We ran optB86b-vdW on Cr replacing Ge in CaB2GeO6 in R-3, #148 (on 1 of 4 sublattice sites) (remark: doubtful: it includes the strain energy of another functional's geometry) and found that its substitution energy is 0.00 eV.